| Crystal | Case | Method | Remark | Result |
|---|---|---|---|---|
| thermal ALD of CoSi2 on Co/Si-terminated CoSi2(110) from Co(CH2CHCH2)(CO)3, then SiCl4, then H2 | doses: 10 Pa for 2 s then 100 Pa for 10 s then 100 Pa for 10 s, with 5 s purges | a mean-field microkinetic model on rev-vdW-DF2 (worse than guessing on published processes) | this model missed its lab check; the model has no sink for the precursor's carbon, so any that stays limits growth; no growth of CoSi2; that may be false, as this functional puts deposition too far uphill; not yet steady | net number of Co atoms deposited per unit area per cycle at 100 °C 0.00 atoms/nm²; net number of Si atoms deposited per unit area per cycle at 100 °C 0.00 atoms/nm² |
| two-step (AB) thermal ALD of Co on single-crystal Co(0001), A = CoH(PF₃)₄, B = NH₃ | doses: 10 Pa for 2 s then 100 Pa for 10 s, with 5 s purges | a mean-field microkinetic model on rev-vdW-DF2 (worse than guessing on published processes) | this model missed its lab check; unlimited, CVD-like growth from an endless supply of gas, with solid Co2P favoured; the precursor alone deposits more if its residues can form a compound | net number of Co atoms deposited per unit area per cycle at 400 °C 1.6 atoms/nm² |